{"compound": "LaScTe2", "space_group": "R3m", "method": "r²SCAN+rVV10", "mean atomic volume [Å³/atom]": 29.3}
{"compound": "ThAu2Hg", "space_group": "Fm-3m", "method": "r²SCAN", "formation energy [eV/atom]": -0.59}